DFT results

[optB88-vdW//r2SCAN+rVV10] amorphous Al2O3 with 7.2 OH per nm², reaction O-H* + MoO2Cl2 → O-MoO2Cl* + HCl at a full inhibitor layer of phenol (bound by phenol + OH* → C6H5O* + H2O; 3.6 per nm²), less one molecule per cell,, 1.11 nm² cell (remark: not checked against measurements; one patch of a glass that a learned potential made; the slab has a lower form): TS energy relative to separated reactants = -0.20 eV, activation barrier relative to the adsorbed state = 1.05 eV, final-state energy with products adsorbed, relative to reactants at infinite separation = -0.60 eV, reaction energy from the separated reactants to the separated products = -0.17 eV
[r2SCAN on r2SCAN+rVV10 geometries] hydrogenated amorphous SiCN with 39 atomic percent hydrogen (simulated as Si36N22C28H54), reaction Si-CH3 + HCl → Si-Cl + CH4 of one molecule with one Si-CH3 bond, on average for 3 bonds taken as representative (remark: barely checked against measurements; the glass is a bond-switching model; probably about 0.2 eV too low, to judge by coupled cluster on molecules; many such bonds gave no path; at some sites a higher saddle may lie on the way): reaction barrier measured from the free molecule and the empty glass = 1.46 eV, activation energy relative to the molecule's lowest-energy state next to the bond = 1.67 eV
[HSE06-D3(BJ)//r2SCAN+rVV10] amorphous SiO2 with 4.1 OH per 100 Å² of surface, reaction O-[C4H12NSi]* + MoO2Br2 → O-MoOBr2(O[C4H12NSi])* at a full inhibitor layer of bis(dimethylamino)dimethylsilane (bound by SiMe2(NMe2)2 + H* → SiC4H12N* + C2H7N; 2.1 per nm²), A = 1.45 nm² per cell (remark: not checked against measurements; one patch of a glass that a learned potential made; the slab has a lower form): TS energy relative to separated reactants = 0.75 eV, activation barrier relative to the adsorbed state = 1.56 eV, final-state energy with products adsorbed, relative to reactants at infinite separation = -0.27 eV
[rev-vdW-DF2//r2SCAN+rVV10] Ru(0001) (clean surface), reaction RuCp2 → C10H9Ru* + H* (by C-H scission; RuCp2 = bis(cyclopentadienyl)ruthenium) at a full inhibitor layer of butanal (bound by butanal → C4H7O* + ½ H2; 3.8 per nm²), A = 1.57 nm² per cell (remark: not checked against measurements; the inhibitors move aside, over an unknown barrier): TS energy relative to separated reactants = 1.33 eV, activation barrier relative to the adsorbed state = 1.94 eV, change in transition-state energy on inhibition, inhibited minus uninhibited, most favourable site on each surface = 3.04 eV, final-state energy with products adsorbed, relative to reactants at infinite separation = -0.01 eV
[rev-vdW-DF2//r2SCAN+rVV10] amorphous Si3N4 with 4.3 NH2 and 4.3 NH per nm², reaction [C6H5S]* + HfCp(NMe2)3 → NMe2* + [C6H5S]Hf(C5H5)(NMe2)2 (HfCp(NMe2)3 = (cyclopentadienyl)tris(dimethylamido)hafnium) at a full inhibitor layer of benzenethiol (bound by PhSH + NH2* → C6H5S* + NH3; 3.4 per nm²), 1.16 nm² cell (remark: not checked against measurements; from a constrained structure, not a true saddle; its edge-sharing tetrahedra may be unusually reactive; one patch of a glass that a learned potential made; the slab has a lower form): TS energy relative to separated reactants = 5.08 eV, activation barrier relative to the adsorbed state = 5.74 eV
[rev-vdW-DF2 on r2SCAN+rVV10 geometries] vitreous MgSiO3, reaction Mg-O + H2O → Mg-OH + H-O of one molecule with one Mg-O bond, attack at the Mg of one MgO5 unit, on a typical 1.99 Å bond whose leaving O is linked to 1 Si and 2 Mg at 121° and 145° to it (remark: barely checked against measurements; a learned potential made the glass; other bonds change too; probably about 0.2 eV too low, to judge by coupled cluster on molecules; the search is unsure in glasses with a metal; the attacked bond doesn't fully break; the product is barely a minimum): reaction barrier measured from the free molecule and the empty glass = 0.64 eV
[r2SCAN+rVV10] amorphous HfO2 with 6.7 OH per nm², reaction HfCl4 → HfCl3* + Cl* at a full inhibitor layer of 2,2,6,6-tetramethyl-3,5-heptanedione (enol) (bound by Hthd + OH* → C11H19O2* + H2O; 1.7 per nm²), 1.19 nm² cell (remark: not checked against measurements; from a constrained structure, not a true saddle; one patch of a glass that a learned potential made; the top may be a constrained point on the way into the layer): TS energy relative to separated reactants = 0.86 eV, change in transition-state energy on inhibition, inhibited minus uninhibited, most favourable site on each surface = 3.14 eV
[r2SCAN on r2SCAN+rVV10 geometries] SiO2 glass with six Si atoms per OH group (represented by Si36O75H6), reaction Si-OH + NH3 → Si-NH2 + H2O of one molecule with one Si-OH bond, lowest identified by screening such bonds (remark: barely checked against measurements; the glass is a bond-switching model; probably about 0.2 eV too low, to judge by coupled cluster on molecules): reaction barrier measured from the free molecule and the empty glass = 1.06 eV
[optB88-vdW//r2SCAN+rVV10] bare Cu(111), reaction [C4H9S]* + HfCpCl3 → Cl* + [C4H9S]Hf(C5H5)Cl2 (HfCpCl3 = trichloro(cyclopentadienyl)hafnium) at a full inhibitor layer of butanethiol (bound by BuSH → C4H9S* + ½ H2; 6.1 per nm²), 1.48 nm² cell (remark: not checked against measurements; a surface atom is drawn up, over an unknown barrier; an inhibitor lifts off the surface, over an unknown barrier; from a constrained structure, not a true saddle): TS energy relative to separated reactants = 2.20 eV, activation barrier relative to the adsorbed state = 2.73 eV
[r2SCAN+rVV10] vitreous Ta2O5, reaction Ta-O + HF → Ta-F + H-O of one molecule with one Ta-O bond, one representative bond, d(Ta–O) = 2.07 Å, forming ∠Ta–O–Ta = 106° and 106°, attacked Ta bound to 6 O, leaving O to 3 Ta (remark: barely checked against measurements; a learned potential made the glass; other bonds change too; probably about 0.2 eV too low, to judge by coupled cluster on molecules; the search is unsure in glasses with a metal; the attacked bond doesn't fully break; a higher saddle may lie on the way): reaction barrier measured from the free molecule and the empty glass = 1.31 eV, activation energy relative to the molecule's lowest-energy state next to the bond = 1.61 eV
[rev-vdW-DF2//r2SCAN+rVV10] wurtzite CoO(0001) with 5.7 bridging OH per nm² (a model of native cobalt oxide), reaction [C6H6N]* + Hf(NMe2)4 → NMe2* + [C6H6N]Hf(NMe2)3 (Hf(NMe2)4 = tetrakis(dimethylamido)hafnium) at a full inhibitor layer of aniline (bound by aniline + OH* → C6H6N* + H2O; 3.6 per nm²), less one molecule per cell,, A = 1.40 nm² per cell (remark: not checked against measurements; a higher saddle may lie on the way; from a constrained structure, not a true saddle; the products lie above the transition state; the top may be a constrained point on the way into the layer; this method nearly closes the oxide's gap): TS energy relative to separated reactants = -0.30 eV
[rev-vdW-DF2 on r2SCAN+rVV10 geometries] low-k organosilicate glass (SiCOH) with a 2:3 CH3:Si ratio (Si27C18O45H54 supercell), reaction Si-O + HCl → Si-Cl + H-O of one molecule with one Si-O bond, r(Si–O) = 1.64 Å, θ(Si–O–Si) = 140°, one bond selected for low E_product, attacked Si CN = 3 (O) + 1 (C), leaving O CN = 2 (Si) (remark: barely checked against measurements; the glass is a bond-switching model; probably about 0.2 eV too low, to judge by coupled cluster on molecules): reaction barrier measured from the free molecule and the empty glass = 0.94 eV, activation energy relative to the molecule's lowest-energy state next to the bond = 1.10 eV
[HSE06-D3(BJ)//r2SCAN+rVV10] Si(111) with one H bonded to every outermost Si atom, etch step (*Si)2SiBr2 + Br(g) → (*Si)SiBr3 + *Si• (Br• breaking the Si-Si back bond; once the site has reacted with 1 HBr), surface area of 1.15 nm² per cell (remark: this method missed its lab check on barriers; its electronic state is in doubt; semilocal DFT tends to lower or remove radicals' barriers; the path was followed in a higher electronic state; the saddle covers only a later part of the step; without the halogen atom's spin-orbit coupling): TS energy relative to separated reactants = -0.63 eV
[ωB97M-V//r2SCAN+rVV10] 4H-SiC (000-1) surface with the remaining sites H-covered, reaction SiH2(g) + CH3* → CH2(SiH3)* (insertion in a surface bond) at a surface C atom, H on an adjacent C, 0.98 nm² surface cell (remark: not checked against measurements; a structure isn't fully relaxed): transition state energy with respect to the isolated reactants = 0.71 eV
[HSE06-D3(BJ)//r2SCAN+rVV10] amorphous WO3 with 4.1 OH per nm² (a model of tungsten's native oxide), reaction O-H* + Ru(tmm)(CO)3 → O-Ru(CO)3(tmm·H)* (Ru(tmm)(CO)3 = tricarbonyl(trimethylenemethane)ruthenium) at a full inhibitor layer of butylphosphonic acid (bound by BuPO3H2 + OH* → PC4H10O3* + H2O; 1.4 per nm²), 1.46 nm² cell (remark: not checked against measurements; one patch of a glass that a learned potential made): TS energy relative to separated reactants = -0.10 eV, activation barrier relative to the adsorbed state = 0.73 eV, change in transition-state energy on inhibition, inhibited minus uninhibited, most favourable site on each surface = -0.28 eV, final-state energy with products adsorbed, relative to reactants at infinite separation = -1.06 eV
[rev-vdW-DF2 on r2SCAN+rVV10 geometries] Si32P4O74 model of phosphosilicate glass with one phosphorus atom per eight silicon atoms, reaction P-O + HF → P-F + H-O of one molecule with one P-O bond, on average for 3 bonds taken as representative (remark: barely checked against measurements; the glass is a bond-switching model; probably about 0.2 eV too low, to judge by coupled cluster on molecules; the H passes by way of another atom; at some sites a higher saddle may lie on the way): reaction barrier measured from the free molecule and the empty glass = 0.91 eV, activation energy relative to the molecule's lowest-energy state next to the bond = 1.31 eV
[optB88-vdW//r2SCAN+rVV10] bare W(110), reaction [CH3S]* + HfCp(NMe2)3 → NMe2* + [CH3S]Hf(C5H5)(NMe2)2 (HfCp(NMe2)3 = (cyclopentadienyl)tris(dimethylamido)hafnium) at a full inhibitor layer of methanethiol (bound by MeSH → CH3S* + ½ H2; 8.1 per nm²), 1.48 nm² cell (remark: not checked against measurements; from a constrained structure, not a true saddle): TS energy relative to separated reactants = 4.75 eV, activation barrier relative to the adsorbed state = 5.66 eV
[rev-vdW-DF2//r2SCAN+rVV10] Ge(100)-(2×1), with one Cl on each dimer atom, etch step (*Ge)GeCl3 + Cl(g) → *Ge• + GeCl4(g) (Cl• breaking the last Ge-Ge back bond; once the site has reacted with 2 Cl2), 1.28 nm² cell (remark: r2SCAN+rVV10 missed its lab check on barriers; includes the strain of a crowded layer; semilocal DFT tends to lower or remove radicals' barriers; without the halogen atom's spin-orbit coupling): TS energy relative to separated reactants = -0.23 eV
[rev-vdW-DF2//r2SCAN+rVV10] hydroxylated monoclinic ZrO2(-111), with 4.5 bridging OH per nm², reaction O-H* + HfCp(OMe)3 → O-Hf(OMe)3* + CpH (HfCp(OMe)3 = (cyclopentadienyl)trimethoxohafnium), 1.33 nm² cell (remark: r2SCAN+rVV10 missed its lab check on barriers): TS energy relative to separated reactants = -2.24 eV
[r2SCAN+rVV10] clean (100) surface of TiN, reaction [C2F3O2]* + MoCl5 → Cl* + [C2F3O2]MoCl4* at a full inhibitor layer of CF3COOH (bound by CF3COOH → C2O2F3* + ½ H2; 5.6 per nm²), less one molecule per cell,, A = 1.78 nm² per cell (remark: not checked against measurements; from a constrained structure, not a true saddle): TS energy relative to separated reactants = 1.25 eV, activation barrier relative to the adsorbed state = 1.76 eV
[r2SCAN+rVV10] bare C54-TiSi2(001), reaction Ru(dmpd)2 → Ru(dmpd)* + dmpd* (with further changes of bonds; Ru(dmpd)2 = bis(2,4-dimethylpentadienyl)ruthenium), 1.57 nm² cell (remark: this method missed its lab check on barriers; a higher saddle may lie on the way; other bonds change too; the saddle may be that of another motion; the slab has a lower form): TS energy relative to separated reactants = -1.89 eV
[optB88-vdW//r2SCAN+rVV10] non-crystalline RuO2 skin on Ru(0001) carrying 3.8 OH groups per nm² (native oxide of ruthenium, modelled), reaction O-H* + Ru(tmm)(CO)3 → O-Ru(CO)3(tmm·H)* (Ru(tmm)(CO)3 = tricarbonyl(trimethylenemethane)ruthenium), A = 1.57 nm² per cell (remark: r2SCAN+rVV10 missed its lab check on barriers; a lower path may exist; its electronic state is in doubt; one patch of a glass that a learned potential made): TS energy relative to separated reactants = -0.19 eV
[r2SCAN on r2SCAN+rVV10 geometries] B- and P-doped silica glass with B:P:Si = 3:2:14 (simulated as Si28B6P4O75), reaction B-O + HCl → B-Cl + H-O of one molecule with one B-O bond, attack on the B of one BO3 unit, at a 1.35 Å bond selected for a low-lying product, leaving O shared by 1 B and 1 Si at an angle of 134° (remark: barely checked against measurements; the glass is a bond-switching model; probably about 0.2 eV too low, to judge by coupled cluster on molecules; the attacked bond doesn't fully break): reaction barrier measured from the free molecule and the empty glass = 1.06 eV, activation energy relative to the molecule's lowest-energy state next to the bond = 0.82 eV